Simulation summary

formula & system & method & remark & thermochemical onset at 0 K [eV] \\
\hline
dissociative electron attachment to gas-phase POI$_2$ yielding O⁻ and PI$_2$ & - & CCSD(T)//ωB97X-D3(BJ) & not checked against measurements & 3.42 \\
gas-phase dissociative ionization e⁻ + Ta(NtBu)(NMe2)3 → Ta(NMe2)3⁺ + NtBu + 2 e⁻ & - & B2GP-PLYP-D3(BJ)//ωB97X-D3(BJ) & not checked against measurements & 11.30 \\
gas-phase dissociative electron attachment e⁻ + Nb(NtBu)Br2 → NbBr2⁻ + NtBu & - & B2GP-PLYP-D3(BJ)//ωB97X-D3(BJ) & not checked against measurements; a ground state's spin is unsure & 4.23 \\
gas-phase ion-pair formation e⁻ + S2 → S⁺ + S⁻ + e⁻ & parent molecule: disulfur & ωB97M-V//ωB97X-D3(BJ) & not checked against measurements & 12.75 \\
the gas-phase dissociative electron attachment e⁻ + Ir(PF3)4 → Ir(PF3)3⁻ + PF3 & - & PBE0-D3(BJ)//ωB97X-D3(BJ) & not checked against measurements & -1.35 \\
RuH$_2$⁺ (rearranged) + H + 2e⁻ channel in the electron ionization of gas-phase RuH$_3$ & - & CCSD(T)//ωB97X-D3(BJ) & not checked against measurements & 9.99 \\
Cl⁺ fragment ion production via e⁻ + IrH$_2$Cl$_2$ → IrH$_2$Cl + Cl⁺ + 2e⁻ in the gas phase & - & B2GP-PLYP-D3(BJ)//ωB97X-D3(BJ) & not checked against measurements & 16.29 \\
dissociative electron capture by gaseous InBr$_3$(C$_2$H$_4$) to give InBr$_2$(C$_2$H$_4$)⁻ and atomic bromine & - & PBE0-D3(BJ)//ωB97X-D3(BJ) & not checked against measurements & 0.26 \\
the gas-phase dissociative ionization e⁻ + GaH3(CO) → GaH2(CO)⁺ + H + 2 e⁻ & - & ωB97M-V//ωB97X-D3(BJ) & not checked against measurements & 9.94 \\
Cl⁺ fragment ion production via e⁻ + ZrClBr$_3$ → ZrBr$_3$ + Cl⁺ + 2e⁻ in the gas phase & - & CCSD(T)//ωB97X-D3(BJ) & not checked against measurements & 17.77 \\
gas-phase electron-impact dissociative ionization SnH2(OH)2 + e⁻ → H⁺ + SnH(OH)2 + 2e⁻ & - & B2GP-PLYP-D3(BJ)//ωB97X-D3(BJ) & not checked against measurements & 16.58 \\
the gas-phase dissociative electron attachment e⁻ + SiFCl3 → SiCl3 + F⁻ & - & PBE0-D3(BJ)//ωB97X-D3(BJ) & not checked against measurements & 3.11 \\
electron-induced heterolytic cleavage WF$_3$Cl$_3$ → WF$_3$Cl$_2$⁺ + Cl⁻ in the gas phase & - & ωB97M-V//ωB97X-D3(BJ) & not checked against measurements & 7.77 \\
the gas-phase dissociative electron attachment e⁻ + Zr(vinyl)(OMe)3 → Zr(OMe)3 + C2H3⁻ & - & B2GP-PLYP-D3(BJ)//ωB97X-D3(BJ) & not checked against measurements & 2.87 \\
the gas-phase ion-pair formation e⁻ + AlF(NH2) → AlF⁺ + NH2⁻ + e⁻ & - & ωB97M-V//ωB97X-D3(BJ) & not checked against measurements & 11.24 \\
the gas-phase dissociative ionization e⁻ + Zr(tBu)Cl3 → Zr(tBu)Cl2⁺ + Cl + 2 e⁻ & - & ωB97M-V//ωB97X-D3(BJ) & not checked against measurements & 11.61 \\
gas-phase dissociative electron attachment e⁻ + SiMe2Br2 → SiMeBr2⁻ + CH3 & - & PBE0-D3(BJ)//ωB97X-D3(BJ) & not checked against measurements & 1.49 \\
gas-phase dissociative electron attachment e⁻ + ZrF4(NHMe2) → ZrF4⁻ + HNMe2 & - & PBE0-D3(BJ)//ωB97X-D3(BJ) & not checked against measurements & 0.53 \\
the gas-phase ion-pair formation e⁻ + CF3I → CF3⁺ + I⁻ + e⁻ & - & B2GP-PLYP-D3(BJ)//ωB97X-D3(BJ) & not checked against measurements & 8.32 \\
the gas-phase dissociative electron attachment e⁻ + GeH2(NMe3) → GeH2⁻ + NMe3 & - & PBE0-D3(BJ)//ωB97X-D3(BJ) & not checked against measurements & 0.05 \\
gas-phase ion-pair formation e⁻ + SnCl3(acac) → SnCl3⁻ + acac⁺ (rearranged) + e⁻ & acac: acetylacetonato & PBE0-D3(BJ)//ωB97X-D3(BJ) & not checked against measurements & 7.34 \\
the gas-phase dissociative ionization e⁻ + Zr(NCO)(OMe)3 → Zr(NCO)(OMe)2⁺ + OCH3 + 2 e⁻ & - & B2GP-PLYP-D3(BJ)//ωB97X-D3(BJ) & not checked against measurements & 11.32 \\
gas-phase dissociative ionization e⁻ + SiH2(OEt) → SiH(OEt) + H⁺ + 2 e⁻ & - & r²SCAN-D4//ωB97X-D3(BJ) & not checked against measurements & 16.15 \\
reaction AlBr(g) + e⁻ → Al⁺(g) + Br⁻(g) + e⁻ & - & PBE0-D3(BJ)//ωB97X-D3(BJ) & not checked against measurements & 7.27 \\
H⁺ fragment ion production via e⁻ + H$_2$NO → HNO + H⁺ + 2e⁻ in the gas phase & - & ωB97M-V//ωB97X-D3(BJ) & not checked against measurements & 16.23 \\
gas-phase dissociative electron attachment e⁻ + GaMeBr → GaMe + Br⁻ & - & ωB97M-V//ωB97X-D3(BJ) & not checked against measurements & -0.98 \\
gas-phase dissociative ionization e⁻ + Ta(NtBu)H3 → TaH3⁺ + NtBu + 2 e⁻ & - & B2GP-PLYP-D3(BJ)//ωB97X-D3(BJ) & not checked against measurements & 14.70 \\
gas-phase dissociative ionization e⁻ + PhNHMe → C6H6N⁺ (SMILES [NH]c1ccccc1) + CH3 + 2 e⁻ & parent molecule: N-methylaniline & B2GP-PLYP-D3(BJ)//ωB97X-D3(BJ) & this method's mean absolute error is over its lab check's limit & 10.97 \\
gas-phase dissociative ionization e⁻ + nPrCOOH → nPr + HOCO⁺ + 2 e⁻ & parent molecule: butyric acid & r²SCAN-D4//ωB97X-D3(BJ) & - & 11.83 \\
the gas-phase dissociative ionization e⁻ + RhHCl → RhCl⁺ + H + 2 e⁻ & - & CCSD(T)//ωB97X-D3(BJ) & not checked against measurements & 11.55 \\
gas-phase dissociative electron attachment e⁻ + SnCl3(acac) → SnCl2(acac)⁻ + Cl & acac: acetylacetonato & PBE0-D3(BJ)//ωB97X-D3(BJ) & not checked against measurements & 0.13 \\
the gas-phase dissociative electron attachment e⁻ + HfHF → HfF⁻ + H & - & PBE0-D3(BJ)//ωB97X-D3(BJ) & not checked against measurements & 2.44 \\